Simulation summary

Task: estimate the HSE06 result for TaH2 (#225) (r2SCAN-optimized geometry).
Answer: vF (Fermi-surface average) 7.18 ×10⁵ m/s

Task: estimate the HSE06 result for HfGa2 (I41/amd) (r2SCAN structure).
Answer: vF (Fermi-surface average) 7.40 ×10⁵ m/s

Task: estimate the GGA-PBEsol result for Cu3Au-type PtCu3 (r2SCAN-optimized geometry).
Answer: vF (Fermi-surface average) 7.65 ×10⁵ m/s

Task: estimate the HSE06 result for YZnSn2 (#129) (r2SCAN-optimized geometry).
Answer: vF (Fermi-surface average) 9.45 ×10⁵ m/s

Task: estimate the r2SCAN+SOC result for NbPSe (#71) (r²SCAN geometry, a < b < c setting).
Answer: vF (Fermi-surface average) 4.30 ×10⁵ m/s

Task: estimate the LAK result for In5Bi3 (#140) (r2SCAN-optimized geometry) (remark: without dispersion, so weakly bound layers or chains may lie too far apart).
Answer: vF (Fermi-surface average) 6.49 ×10⁵ m/s

Task: estimate the HSE06 result for Re2C (#194) (r2SCAN-optimized geometry).
Answer: vF (Fermi-surface average) 9.80 ×10⁵ m/s

Task: estimate the GGA-PBEsol result for MoAl12 (#204) (r2SCAN-optimized geometry).
Answer: vF (Fermi-surface average) 5.80 ×10⁵ m/s

Task: estimate the HSE06 result for LuRu3B2 (P6/mmm) (r2SCAN structure).
Answer: vF (Fermi-surface average) 4.99 ×10⁵ m/s

Q: What does r²SCAN give for Li2AgAl (#216) (r2SCAN-optimized geometry)?
A: The vF (Fermi-surface average) is 11.0 ×10⁵ m/s.

Q: What does r2SCAN+SOC give for LuPd2Si (#62) (r2SCAN-relaxed structure, c < b < a)?
A: The vF (Fermi-surface average) is 4.01 ×10⁵ m/s.

Task: estimate the HSE06 result for Lu5Ir2 (C2/c) (r2SCAN structure, axes b < c < a).
Answer: vF (Fermi-surface average) 2.75 ×10⁵ m/s